Relaxed structures from a DFT study of the etch step *TiCl + HCl(g) → *TiCl-Cl + H (on 1 O) (HCl splitting its H-Cl bond; once the site has reacted with 1 HCl) on bare tetragonal SrTiO3(001), TiO2-ended

They can include metastable forms and reference structures, such as a clean host or a free molecule. Learned potentials proposed many of the starting structures, and made any amorphous part.

A slab (ClHO64Sr16Ti24), relaxed in r2SCAN+rVV10 with the first 40 atoms held:
106
Lattice="11.0046 0 0 0 11.0046 0 0 0 22.5" pbc="T T F"
O 1.368 1.44 6.019
O 4.113 1.425 6.011
O 6.871 1.44 6.019
O 9.615 1.425 6.011
O 1.376 4.192 6.007
O 4.133 4.176 6
O 6.878 4.192 6.007
O 9.636 4.176 6
O 1.368 6.943 6.019
O 4.113 6.928 6.011
O 6.871 6.943 6.019
O 9.615 6.928 6.011
O 1.376 9.694 6.007
O 4.133 9.679 6
O 6.878 9.694 6.007
O 9.636 9.679 6
Ti 2.747 2.672 6.094
Ti 8.249 2.672 6.094
Ti 5.495 5.42 6.092
Ti 10.997 5.42 6.092
Ti 2.747 8.175 6.094
Ti 8.249 8.175 6.094
Ti 5.495 10.922 6.092
Ti 10.997 10.922 6.092
Sr -0.001 2.709 7.84
Sr 5.502 2.709 7.84
Sr 2.739 5.46 7.839
Sr 8.241 5.46 7.839
Sr -0.001 8.211 7.84
Sr 5.502 8.211 7.84
Sr 2.739 10.963 7.839
Sr 8.241 10.963 7.839
O 5.492 0.015 7.94
O 10.994 0.015 7.94
O 2.755 2.787 7.94
O 8.258 2.787 7.94
O 5.492 5.518 7.94
O 10.994 5.518 7.94
O 2.755 8.29 7.94
O 8.258 8.29 7.94
O 1.48 1.278 9.891
O 7 1.292 9.882
O 4.249 1.501 9.941
O 9.748 1.529 9.907
Ti 8.249 2.673 9.894
O 6.766 4.046 9.896
O 1.246 4.051 9.877
O 4.018 4.275 9.901
O 9.506 4.285 9.913
Ti 5.479 5.422 9.886
Ti 10.98 5.423 9.886
O 1.487 6.796 9.881
O 6.994 6.8 9.881
O 4.235 7.02 9.893
O 9.743 7.028 9.922
Ti 2.739 8.173 9.889
Ti 8.244 8.193 9.882
O 1.261 9.541 9.892
O 6.768 9.542 9.865
O 4.017 9.766 9.915
O 9.515 9.777 9.904
Ti 5.472 10.932 9.886
Ti 10.999 10.943 9.889
Ti 2.739 2.685 9.993
O 0.006 0.002 11.849
O 2.702 2.819 11.845
O 8.256 2.765 11.849
O 5.53 5.537 11.841
O 5.581 10.963 11.85
Sr 5.458 2.724 11.943
Sr 2.727 5.441 11.918
O 0.057 5.505 11.871
Sr 8.196 5.47 11.904
Sr 5.465 8.205 11.902
O 2.742 8.253 11.852
O 8.23 8.293 11.853
Sr 10.986 8.257 11.912
Sr 2.724 11 11.94
Sr 8.248 10.991 11.912
Sr 0.024 2.718 11.953
O 4.156 1.336 13.676
O 1.403 1.44 13.73
Ti 8.17 2.731 13.691
O 4.186 4.126 13.715
Ti 5.412 5.473 13.69
Ti 10.865 5.546 13.697
Ti 2.668 8.244 13.695
Ti 8.171 8.231 13.686
Ti 5.506 10.902 13.68
Ti 10.921 10.985 13.697
O 6.9 1.413 13.774
O 9.661 1.371 13.767
O 9.73 4.128 13.759
O 6.953 4.161 13.776
O 1.392 6.926 13.823
O 4.144 6.856 13.781
O 6.906 6.928 13.776
O 9.631 6.897 13.765
O 4.207 9.619 13.765
O 9.694 9.629 13.77
O 1.45 9.672 13.778
O 6.949 9.675 13.831
Ti 2.821 2.539 14.017
O 1.499 4.304 14.042
H 2.102 4.869 14.548
Cl 2.947 2.646 16.279

A slab (ClHO64Sr16Ti24), relaxed in r2SCAN+rVV10 with the first 40 atoms held:
106
Lattice="11.0046 0 0 0 11.0046 0 0 0 22.5" pbc="T T F"
O 1.368 1.44 6.019
O 4.113 1.425 6.011
O 6.871 1.44 6.019
O 9.615 1.425 6.011
O 1.376 4.192 6.007
O 4.133 4.176 6
O 6.878 4.192 6.007
O 9.636 4.176 6
O 1.368 6.943 6.019
O 4.113 6.928 6.011
O 6.871 6.943 6.019
O 9.615 6.928 6.011
O 1.376 9.694 6.007
O 4.133 9.679 6
O 6.878 9.694 6.007
O 9.636 9.679 6
Ti 2.747 2.672 6.094
Ti 8.249 2.672 6.094
Ti 5.495 5.42 6.092
Ti 10.997 5.42 6.092
Ti 2.747 8.175 6.094
Ti 8.249 8.175 6.094
Ti 5.495 10.922 6.092
Ti 10.997 10.922 6.092
Sr -0.001 2.709 7.84
Sr 5.502 2.709 7.84
Sr 2.739 5.46 7.839
Sr 8.241 5.46 7.839
Sr -0.001 8.211 7.84
Sr 5.502 8.211 7.84
Sr 2.739 10.963 7.839
Sr 8.241 10.963 7.839
O 5.492 0.015 7.94
O 10.994 0.015 7.94
O 2.755 2.787 7.94
O 8.258 2.787 7.94
O 5.492 5.518 7.94
O 10.994 5.518 7.94
O 2.755 8.29 7.94
O 8.258 8.29 7.94
O 1.475 1.284 9.89
O 6.995 1.296 9.879
O 4.257 1.505 9.867
O 9.738 1.518 9.894
Ti 8.247 2.668 9.889
O 1.258 4.058 9.948
O 6.768 4.052 9.912
O 4.02 4.273 9.908
O 9.511 4.271 9.902
Ti 5.474 5.428 9.886
Ti 10.974 5.426 9.888
O 1.482 6.801 9.887
O 6.986 6.808 9.878
O 4.235 7.021 9.88
O 9.738 7.027 9.861
Ti 2.741 8.174 9.892
Ti 8.253 8.184 9.881
O 1.266 9.548 9.899
O 6.771 9.559 9.935
O 4.021 9.768 9.923
O 9.517 9.771 9.907
Ti 5.463 10.943 9.889
Ti 10.999 10.941 9.889
Ti 2.751 2.673 9.992
O 11.002 0.012 11.849
O 2.819 2.698 11.847
O 5.517 5.553 11.842
O 10.942 5.586 11.845
O 2.759 8.254 11.847
O 5.494 0.08 11.875
Sr 0.003 2.713 11.946
Sr 5.444 2.732 11.919
O 8.254 2.743 11.853
Sr 2.716 5.445 11.933
Sr 8.194 5.452 11.903
Sr 5.475 8.2 11.904
O 8.287 8.229 11.854
Sr 10.989 8.248 11.909
Sr 8.25 10.981 11.907
Sr 2.718 0.006 11.962
O 1.448 1.394 13.733
Ti 8.175 2.733 13.694
O 1.357 4.156 13.662
O 4.157 4.152 13.714
Ti 5.403 5.481 13.69
Ti 10.902 5.498 13.678
Ti 2.661 8.224 13.689
Ti 8.232 8.164 13.686
Ti 5.552 10.861 13.698
Ti 10.919 10.983 13.699
O 6.934 1.388 13.829
O 9.69 1.394 13.78
O 6.901 4.129 13.768
O 9.654 4.164 13.769
O 1.408 6.889 13.767
O 4.171 6.904 13.784
O 6.926 6.903 13.78
O 9.661 6.915 13.835
O 1.419 9.637 13.767
O 6.924 9.641 13.757
O 4.165 9.693 13.751
O 9.665 9.652 13.767
Ti 2.546 2.814 14.016
O 4.305 1.473 14.063
H 4.865 2.085 14.565
Cl 2.642 2.961 16.278

A slab (ClHO64Sr16Ti24), relaxed in r2SCAN+rVV10 with the first 40 atoms held:
106
Lattice="11.0046 0 0 0 11.0046 0 0 0 22.5" pbc="T T F"
O 1.368 1.44 6.019
O 4.113 1.425 6.011
O 6.871 1.44 6.019
O 9.615 1.425 6.011
O 1.376 4.192 6.007
O 4.133 4.176 6
O 6.878 4.192 6.007
O 9.636 4.176 6
O 1.368 6.943 6.019
O 4.113 6.928 6.011
O 6.871 6.943 6.019
O 9.615 6.928 6.011
O 1.376 9.694 6.007
O 4.133 9.679 6
O 6.878 9.694 6.007
O 9.636 9.679 6
Ti 2.747 2.672 6.094
Ti 8.249 2.672 6.094
Ti 5.495 5.42 6.092
Ti 10.997 5.42 6.092
Ti 2.747 8.175 6.094
Ti 8.249 8.175 6.094
Ti 5.495 10.922 6.092
Ti 10.997 10.922 6.092
Sr -0.001 2.709 7.84
Sr 5.502 2.709 7.84
Sr 2.739 5.46 7.839
Sr 8.241 5.46 7.839
Sr -0.001 8.211 7.84
Sr 5.502 8.211 7.84
Sr 2.739 10.963 7.839
Sr 8.241 10.963 7.839
O 5.492 0.015 7.94
O 10.994 0.015 7.94
O 2.755 2.787 7.94
O 8.258 2.787 7.94
O 5.492 5.518 7.94
O 10.994 5.518 7.94
O 2.755 8.29 7.94
O 8.258 8.29 7.94
O 1.467 1.281 9.885
O 6.989 1.29 9.891
O 4.251 1.502 9.874
O 9.732 1.516 9.895
Ti 8.254 2.678 9.892
O 6.759 4.044 9.908
O 1.251 4.056 9.943
O 4.011 4.272 9.908
O 9.506 4.272 9.901
Ti 5.489 5.431 9.89
Ti 10.986 5.432 9.888
O 1.481 6.802 9.889
O 6.983 6.803 9.882
O 4.234 7.02 9.887
O 9.736 7.027 9.865
Ti 2.756 8.18 9.888
Ti 8.268 8.194 9.88
O 1.261 9.546 9.9
O 6.762 9.554 9.933
O 4.011 9.767 9.903
O 9.509 9.768 9.898
Ti 5.475 10.946 9.888
Ti 0.007 10.953 9.884
Ti 2.768 2.687 9.993
O 2.789 2.674 11.846
O 8.244 2.74 11.849
O 5.498 5.524 11.846
O 10.933 5.574 11.845
O 10.974 10.993 11.846
Sr 2.742 0.03 11.92
O 5.443 0.03 11.876
Sr 8.286 0 11.901
Sr 0.029 2.745 11.94
Sr 2.753 5.475 11.941
Sr 8.23 5.491 11.912
Sr 5.502 8.23 11.911
O 8.273 8.217 11.855
Sr 0.024 8.276 11.9
O 2.753 8.251 11.852
Sr 5.469 2.75 11.957
Ti 0.01 0.083 13.694
O 1.327 1.348 13.732
Ti 8.266 2.827 13.689
O 4.11 4.032 13.719
O 1.346 4.144 13.662
Ti 5.508 5.577 13.697
Ti 10.996 5.59 13.678
Ti 2.758 8.318 13.693
Ti 8.332 8.259 13.686
Ti 5.639 10.947 13.7
O 6.792 1.348 13.774
O 9.578 1.303 13.775
O 6.871 4.09 13.759
O 9.621 4.068 13.764
O 4.078 6.791 13.778
O 9.562 6.815 13.83
O 1.312 6.858 13.777
O 6.826 6.851 13.778
O 4.126 9.548 13.815
O 1.384 9.608 13.773
O 6.877 9.594 13.754
O 9.615 9.552 13.778
Ti 2.678 2.944 14.017
O 4.004 1.175 14.055
H 3.392 0.614 14.555
Cl 2.555 2.868 16.279

A slab (Cl2H2O64Sr16Ti24), relaxed in r2SCAN+rVV10 with the first 40 atoms held:
108
Lattice="11.0046 0 0 0 11.0046 0 0 0 25" pbc="T T F"
O 1.368 1.44 6.019
O 4.113 1.425 6.011
O 6.871 1.44 6.019
O 9.615 1.425 6.011
O 1.376 4.192 6.007
O 4.133 4.176 6
O 6.878 4.192 6.007
O 9.636 4.176 6
O 1.368 6.943 6.019
O 4.113 6.928 6.011
O 6.871 6.943 6.019
O 9.615 6.928 6.011
O 1.376 9.694 6.007
O 4.133 9.679 6
O 6.878 9.694 6.007
O 9.636 9.679 6
Ti 2.747 2.672 6.094
Ti 8.249 2.672 6.094
Ti 5.495 5.42 6.092
Ti 10.997 5.42 6.092
Ti 2.747 8.175 6.094
Ti 8.249 8.175 6.094
Ti 5.495 10.922 6.092
Ti 10.997 10.922 6.092
Sr -0.001 2.709 7.84
Sr 5.502 2.709 7.84
Sr 2.739 5.46 7.839
Sr 8.241 5.46 7.839
Sr -0.001 8.211 7.84
Sr 5.502 8.211 7.84
Sr 2.739 10.963 7.839
Sr 8.241 10.963 7.839
O 5.492 0.015 7.94
O 10.994 0.015 7.94
O 2.755 2.787 7.94
O 8.258 2.787 7.94
O 5.492 5.518 7.94
O 10.994 5.518 7.94
O 2.755 8.29 7.94
O 8.258 8.29 7.94
O 1.482 1.278 9.889
O 6.996 1.291 9.888
O 4.247 1.502 9.945
O 9.75 1.524 9.906
Ti 8.252 2.675 9.913
O 6.765 4.048 9.901
O 1.248 4.051 9.879
O 4.017 4.274 9.905
O 9.509 4.284 9.911
Ti 5.479 5.423 9.882
Ti 10.982 5.422 9.886
O 1.486 6.796 9.879
O 6.994 6.801 9.878
O 4.234 7.022 9.889
O 9.741 7.027 9.925
Ti 2.738 8.176 9.886
Ti 8.244 8.192 9.881
O 1.26 9.54 9.889
O 6.767 9.541 9.859
O 4.015 9.767 9.914
O 9.515 9.776 9.909
Ti 5.476 10.933 9.882
Ti 10.997 10.944 9.887
Ti 2.74 2.684 9.993
O 0.018 0.002 11.85
O 5.524 5.553 11.834
O 5.581 10.948 11.846
Sr 5.47 2.727 11.938
O 2.696 2.816 11.852
O 8.267 2.764 11.853
Sr 2.724 5.44 11.912
O 0.062 5.505 11.871
Sr 8.198 5.461 11.906
Sr 5.464 8.207 11.889
O 2.739 8.254 11.851
O 8.221 8.296 11.853
Sr 10.985 8.257 11.908
Sr 2.722 10.997 11.933
Sr 8.249 11 11.915
Sr 0.013 2.718 11.958
O 4.156 1.333 13.664
Ti 8.163 2.73 13.736
O 4.188 4.13 13.704
Ti 5.409 5.485 13.677
Ti 10.866 5.548 13.697
Ti 2.666 8.245 13.693
Ti 8.171 8.23 13.683
Ti 5.504 10.893 13.671
Ti 10.92 10.983 13.696
O 1.405 1.444 13.752
O 6.885 1.414 13.761
O 9.662 1.364 13.757
O 9.732 4.132 13.756
O 6.938 4.159 13.751
O 1.39 6.926 13.825
O 4.141 6.859 13.781
O 6.903 6.927 13.779
O 9.629 6.898 13.762
O 4.204 9.615 13.767
O 9.695 9.626 13.767
O 1.451 9.672 13.781
O 6.95 9.678 13.842
Ti 2.827 2.542 13.999
O 1.5 4.302 14.058
H 2.109 4.875 14.549
Cl 3.059 2.66 16.276
H 6.735 2.696 16.347
Cl 8.018 2.751 16.463

A slab (Cl2H2O64Sr16Ti24), relaxed in r2SCAN+rVV10 with the first 40 atoms held:
108
Lattice="11.0046 0 0 0 11.0046 0 0 0 25" pbc="T T F"
O 1.368 1.44 6.019
O 4.113 1.425 6.011
O 6.871 1.44 6.019
O 9.615 1.425 6.011
O 1.376 4.192 6.007
O 4.133 4.176 6
O 6.878 4.192 6.007
O 9.636 4.176 6
O 1.368 6.943 6.019
O 4.113 6.928 6.011
O 6.871 6.943 6.019
O 9.615 6.928 6.011
O 1.376 9.694 6.007
O 4.133 9.679 6
O 6.878 9.694 6.007
O 9.636 9.679 6
Ti 2.747 2.672 6.094
Ti 8.249 2.672 6.094
Ti 5.495 5.42 6.092
Ti 10.997 5.42 6.092
Ti 2.747 8.175 6.094
Ti 8.249 8.175 6.094
Ti 5.495 10.922 6.092
Ti 10.997 10.922 6.092
Sr -0.001 2.709 7.84
Sr 5.502 2.709 7.84
Sr 2.739 5.46 7.839
Sr 8.241 5.46 7.839
Sr -0.001 8.211 7.84
Sr 5.502 8.211 7.84
Sr 2.739 10.963 7.839
Sr 8.241 10.963 7.839
O 5.492 0.015 7.94
O 10.994 0.015 7.94
O 2.755 2.787 7.94
O 8.258 2.787 7.94
O 5.492 5.518 7.94
O 10.994 5.518 7.94
O 2.755 8.29 7.94
O 8.258 8.29 7.94
O 1.472 1.288 9.875
O 6.986 1.292 9.878
O 9.74 1.503 9.884
Ti 8.227 2.691 9.885
O 6.794 4.034 9.897
O 1.255 4.055 9.868
O 4.011 4.242 9.925
O 9.53 4.261 9.932
Ti 10.987 5.428 9.884
O 1.472 6.81 9.889
O 6.99 6.811 9.87
O 4.214 7.014 9.9
O 9.734 7.008 9.921
Ti 2.732 8.187 9.883
Ti 8.236 8.191 9.871
O 1.271 9.556 9.887
O 6.783 9.551 9.862
O 4.025 9.761 9.91
O 9.539 9.762 9.93
Ti 5.475 10.94 9.882
Ti 10.996 10.965 9.873
O 4.234 1.489 9.972
Ti 2.742 2.708 10.001
Ti 5.471 5.441 9.97
O 8.286 2.709 11.845
O 5.533 5.525 11.81
O 2.719 8.305 11.85
O 8.229 8.291 11.842
Sr 2.743 0.013 11.886
O 0.045 0.059 11.868
Sr 10.992 2.72 11.874
O 2.624 2.784 11.883
Sr 5.506 2.779 11.926
O 0.086 5.498 11.878
Sr 2.779 5.462 11.95
Sr 8.162 5.459 11.899
Sr 5.455 8.183 11.893
Sr 10.991 8.24 11.859
O 5.583 10.946 11.85
Sr 8.236 11 11.879
O 4.115 1.333 13.649
Ti 8.155 2.728 13.694
O 4.199 4.102 13.671
O 6.981 4.131 13.709
Ti 10.865 5.537 13.692
O 4.118 6.853 13.71
O 6.876 6.915 13.7
Ti 8.185 8.229 13.658
Ti 2.654 8.291 13.689
O 9.688 9.575 13.727
Ti 5.528 10.894 13.674
Ti 10.884 10.939 13.692
O 9.633 1.32 13.823
O 6.868 1.4 13.77
O 9.77 4.089 13.754
O 9.597 6.865 13.755
O 1.363 7.007 13.821
O 4.212 9.621 13.776
O 6.954 9.656 13.827
O 1.465 9.766 13.785
O 1.241 1.611 13.982
Ti 3.039 2.721 14.012
Ti 5.462 5.603 13.983
O 1.519 4.39 14.122
H 0.696 2.159 14.568
H 2.07 4.957 14.682
Cl 5.516 5.524 16.217
Cl 3.061 2.724 16.27

A slab (Cl2H2O64Sr16Ti24), relaxed in r2SCAN+rVV10 with the first 40 atoms held:
108
Lattice="11.0046 0 0 0 11.0046 0 0 0 25" pbc="T T F"
O 1.368 1.44 6.019
O 4.113 1.425 6.011
O 6.871 1.44 6.019
O 9.615 1.425 6.011
O 1.376 4.192 6.007
O 4.133 4.176 6
O 6.878 4.192 6.007
O 9.636 4.176 6
O 1.368 6.943 6.019
O 4.113 6.928 6.011
O 6.871 6.943 6.019
O 9.615 6.928 6.011
O 1.376 9.694 6.007
O 4.133 9.679 6
O 6.878 9.694 6.007
O 9.636 9.679 6
Ti 2.747 2.672 6.094
Ti 8.249 2.672 6.094
Ti 5.495 5.42 6.092
Ti 10.997 5.42 6.092
Ti 2.747 8.175 6.094
Ti 8.249 8.175 6.094
Ti 5.495 10.922 6.092
Ti 10.997 10.922 6.092
Sr -0.001 2.709 7.84
Sr 5.502 2.709 7.84
Sr 2.739 5.46 7.839
Sr 8.241 5.46 7.839
Sr -0.001 8.211 7.84
Sr 5.502 8.211 7.84
Sr 2.739 10.963 7.839
Sr 8.241 10.963 7.839
O 5.492 0.015 7.94
O 10.994 0.015 7.94
O 2.755 2.787 7.94
O 8.258 2.787 7.94
O 5.492 5.518 7.94
O 10.994 5.518 7.94
O 2.755 8.29 7.94
O 8.258 8.29 7.94
O 1.48 1.297 9.909
O 6.986 1.298 9.884
O 4.238 1.505 9.943
O 9.733 1.523 9.907
Ti 8.242 2.679 9.888
O 1.253 4.055 9.876
O 6.768 4.053 9.886
O 4.018 4.274 9.883
O 9.512 4.278 9.911
Ti 5.474 5.431 9.88
Ti 10.985 5.423 9.886
O 1.485 6.795 9.879
O 6.989 6.804 9.897
O 4.239 7.014 9.884
O 9.738 7.02 9.925
Ti 2.733 8.179 9.887
Ti 8.256 8.193 9.881
O 1.274 9.54 9.898
O 6.767 9.544 9.865
O 4.02 9.764 9.908
O 9.509 9.764 9.892
Ti 5.482 10.924 9.884
Ti 10.989 10.941 9.938
Ti 2.747 2.686 9.966
O 8.235 2.784 11.843
O 5.507 5.509 11.848
O 2.774 8.228 11.842
O 5.577 10.959 11.848
O 10.993 10.986 11.842
Sr 5.472 2.731 11.925
Sr 11.003 2.703 11.919
O 2.735 2.866 11.856
O 0.058 5.497 11.869
Sr 2.729 5.463 11.9
Sr 8.196 5.471 11.898
Sr 5.465 8.201 11.894
O 8.238 8.302 11.858
Sr 10.988 8.278 11.934
Sr 2.704 10.97 11.916
Sr 8.262 10.994 11.918
O 1.402 1.456 13.627
O 4.149 1.34 13.66
O 9.645 1.368 13.711
Ti 8.158 2.743 13.686
Ti 5.405 5.48 13.698
Ti 10.869 5.541 13.693
Ti 8.167 8.224 13.687
Ti 2.663 8.253 13.69
O 1.457 9.648 13.705
Ti 5.508 10.899 13.673
O 6.892 1.416 13.773
O 4.186 4.119 13.783
O 9.735 4.12 13.76
O 6.958 4.164 13.786
O 1.398 6.915 13.814
O 4.156 6.851 13.789
O 6.905 6.922 13.767
O 9.632 6.895 13.763
O 4.206 9.619 13.772
O 9.691 9.633 13.795
O 6.948 9.672 13.83
Ti 10.886 10.997 13.811
Ti 2.808 2.55 13.869
O 1.504 4.3 14.06
H 2.124 4.883 14.524
H 1.403 1.233 16.25
Cl 0.325 0.26 16.29
Cl 2.685 2.364 16.287

A slab (Cl2H2O64Sr16Ti24), relaxed in r2SCAN+rVV10 with the first 40 atoms held:
108
Lattice="11.0046 0 0 0 11.0046 0 0 0 25" pbc="T T F"
O 1.368 1.44 6.019
O 4.113 1.425 6.011
O 6.871 1.44 6.019
O 9.615 1.425 6.011
O 1.376 4.192 6.007
O 4.133 4.176 6
O 6.878 4.192 6.007
O 9.636 4.176 6
O 1.368 6.943 6.019
O 4.113 6.928 6.011
O 6.871 6.943 6.019
O 9.615 6.928 6.011
O 1.376 9.694 6.007
O 4.133 9.679 6
O 6.878 9.694 6.007
O 9.636 9.679 6
Ti 2.747 2.672 6.094
Ti 8.249 2.672 6.094
Ti 5.495 5.42 6.092
Ti 10.997 5.42 6.092
Ti 2.747 8.175 6.094
Ti 8.249 8.175 6.094
Ti 5.495 10.922 6.092
Ti 10.997 10.922 6.092
Sr -0.001 2.709 7.84
Sr 5.502 2.709 7.84
Sr 2.739 5.46 7.839
Sr 8.241 5.46 7.839
Sr -0.001 8.211 7.84
Sr 5.502 8.211 7.84
Sr 2.739 10.963 7.839
Sr 8.241 10.963 7.839
O 5.492 0.015 7.94
O 10.994 0.015 7.94
O 2.755 2.787 7.94
O 8.258 2.787 7.94
O 5.492 5.518 7.94
O 10.994 5.518 7.94
O 2.755 8.29 7.94
O 8.258 8.29 7.94
O 1.477 1.283 9.89
O 6.989 1.296 9.885
O 4.242 1.499 9.946
O 9.743 1.517 9.909
Ti 8.247 2.676 9.916
O 1.253 4.056 9.876
O 6.77 4.053 9.899
O 4.021 4.27 9.902
O 9.515 4.278 9.918
Ti 5.479 5.425 9.883
Ti 10.984 5.423 9.884
O 1.484 6.801 9.872
O 6.987 6.804 9.88
O 4.232 7.016 9.894
O 9.736 7.022 9.92
Ti 2.736 8.178 9.885
Ti 8.243 8.191 9.88
O 1.267 9.543 9.882
O 6.77 9.546 9.864
O 4.02 9.764 9.916
O 9.519 9.768 9.907
Ti 5.476 10.934 9.884
Ti 10.997 10.944 9.885
Ti 2.739 2.685 9.993
O 5.524 5.538 11.842
O 0.023 10.992 11.842
Sr 0.009 2.715 11.948
Sr 5.46 2.727 11.942
O 2.7 2.819 11.851
O 8.255 2.762 11.857
Sr 2.728 5.442 11.909
O 0.073 5.522 11.861
Sr 8.197 5.458 11.908
Sr 5.466 8.206 11.891
O 2.736 8.255 11.85
O 8.22 8.292 11.852
Sr 10.984 8.259 11.899
Sr 2.724 11.001 11.932
O 5.578 10.961 11.853
Sr 8.248 11.001 11.916
O 4.154 1.334 13.683
O 1.4 1.442 13.735
O 9.676 1.355 13.744
Ti 8.139 2.734 13.743
O 4.185 4.127 13.722
O 9.757 4.13 13.736
Ti 5.402 5.487 13.687
Ti 10.874 5.558 13.685
Ti 8.17 8.229 13.682
Ti 2.663 8.25 13.692
Ti 5.501 10.893 13.681
Ti 10.92 10.979 13.686
O 6.892 1.412 13.779
O 6.949 4.157 13.769
O 1.391 6.93 13.827
O 4.141 6.857 13.779
O 6.901 6.924 13.779
O 9.626 6.895 13.759
O 4.205 9.614 13.766
O 9.694 9.619 13.759
O 1.456 9.672 13.783
O 6.947 9.676 13.836
Ti 2.82 2.539 14.008
O 1.496 4.309 14.056
H 2.11 4.874 14.551
H 9.955 2.891 15.922
Cl 2.909 2.647 16.286
Cl 8.756 2.806 16.395

A slab (Cl2H2O64Sr16Ti24), relaxed in r2SCAN+rVV10 with the first 40 atoms held:
108
Lattice="11.0046 0 0 0 11.0046 0 0 0 25" pbc="T T F"
O 1.368 1.44 6.019
O 4.113 1.425 6.011
O 6.871 1.44 6.019
O 9.615 1.425 6.011
O 1.376 4.192 6.007
O 4.133 4.176 6
O 6.878 4.192 6.007
O 9.636 4.176 6
O 1.368 6.943 6.019
O 4.113 6.928 6.011
O 6.871 6.943 6.019
O 9.615 6.928 6.011
O 1.376 9.694 6.007
O 4.133 9.679 6
O 6.878 9.694 6.007
O 9.636 9.679 6
Ti 2.747 2.672 6.094
Ti 8.249 2.672 6.094
Ti 5.495 5.42 6.092
Ti 10.997 5.42 6.092
Ti 2.747 8.175 6.094
Ti 8.249 8.175 6.094
Ti 5.495 10.922 6.092
Ti 10.997 10.922 6.092
Sr -0.001 2.709 7.84
Sr 5.502 2.709 7.84
Sr 2.739 5.46 7.839
Sr 8.241 5.46 7.839
Sr -0.001 8.211 7.84
Sr 5.502 8.211 7.84
Sr 2.739 10.963 7.839
Sr 8.241 10.963 7.839
O 5.492 0.015 7.94
O 10.994 0.015 7.94
O 2.755 2.787 7.94
O 8.258 2.787 7.94
O 5.492 5.518 7.94
O 10.994 5.518 7.94
O 2.755 8.29 7.94
O 8.258 8.29 7.94
O 1.485 1.303 9.91
O 6.983 1.299 9.884
O 4.235 1.51 9.945
O 9.731 1.522 9.903
Ti 2.747 2.685 9.945
Ti 8.239 2.68 9.887
O 1.257 4.055 9.874
O 6.768 4.053 9.885
O 4.019 4.273 9.882
O 9.515 4.276 9.912
Ti 5.473 5.436 9.879
Ti 10.985 5.423 9.888
O 1.485 6.794 9.877
O 6.988 6.802 9.896
O 4.24 7.012 9.885
O 9.738 7.017 9.928
Ti 2.727 8.184 9.886
Ti 8.258 8.192 9.882
O 1.278 9.538 9.897
O 6.766 9.544 9.864
O 4.021 9.765 9.909
O 9.508 9.759 9.895
Ti 5.485 10.921 9.884
Ti 10.983 10.942 9.956
O 8.233 2.786 11.842
O 2.777 8.224 11.841
O 5.576 10.962 11.847
O 10.998 10.993 11.833
Sr 5.48 2.734 11.92
Sr 10.992 2.693 11.915
O 2.737 2.88 11.865
O 0.067 5.49 11.871
Sr 2.731 5.477 11.891
O 5.504 5.502 11.851
Sr 8.197 5.472 11.899
Sr 5.463 8.203 11.894
O 8.229 8.294 11.856
Sr 10.985 8.287 11.941
Sr 2.693 10.962 11.914
Sr 8.269 10.993 11.928
O 1.397 1.461 13.63
O 4.145 1.347 13.661
O 9.639 1.365 13.702
Ti 8.158 2.744 13.687
Ti 5.407 5.486 13.7
Ti 10.871 5.541 13.695
Ti 8.166 8.226 13.687
Ti 2.659 8.256 13.69
O 1.452 9.64 13.693
Ti 5.505 10.903 13.671
O 6.89 1.416 13.774
Ti 2.8 2.566 13.804
O 4.188 4.122 13.81
O 9.739 4.117 13.76
O 6.961 4.164 13.787
O 1.403 6.907 13.812
O 4.16 6.854 13.789
O 6.906 6.92 13.772
O 9.634 6.892 13.758
O 4.201 9.624 13.771
O 9.683 9.633 13.774
O 6.941 9.67 13.826
Ti 10.876 10.999 13.872
O 1.511 4.293 14.09
H 2.138 4.894 14.521
Cl 0.269 0.202 16.246
H 1.546 1.33 16.262
Cl 2.65 2.274 16.337
